CrGeAl2 in I4/mmm, #139, pressure: 20 GPa | PBEsol+DMFT | largest lasting moment of a d shell in the paramagnet: 1.268 μB | largest instantaneous moment of a d shell: 2.201 μB
Cu3Ni3Hf2 in R32, #155 | MACE-MPA-0 (machine-learned potential) | shear modulus (Hill average): 29.54 GPa | Young's modulus (Hill average): 83.14 GPa | elastic constant C11: 179.7 GPa | elastic constant C12: 115.3 GPa | elastic constant C13: 142.9 GPa | elastic constant C33: 206.9 GPa
Nb3Si5C6Ge2 in P3m1, #156 | r2SCAN+rVV10 | density of states within about 0.4 eV of the Fermi level: 0.313 states/eV per atom
RhCuCs2F6 in Fm-3m, #225 | PET-MAD-S 1.6 (machine-learned potential) | volume: 15.6 Å³/atom
PbHgAg2S2Te2 in C2, #5, uniaxial strain ∥ [010]: -1% | MACE-MPA-0 (machine-learned potential) | volume: 30.7 Å³/atom
Hf4ZrS6Se4 in P3m1 | r2SCAN meta-GGA | electron effective mass: 0.63 m_e
Ir4Co4Si3Ge in Pm | N12 | density of states within about 0.4 eV of the Fermi level: 0.835 states/eV per atom | spin polarisation near the Fermi level: -11.22 % | largest spin moment on one atom: 0.667 μB
paraelectric Al2BaO4 | HSE06+BSE | refractive index at 589 nm with excitons: 1.792 [measured: Al2BaO4 (P63): refractive index 1.683 (at 589 nm)]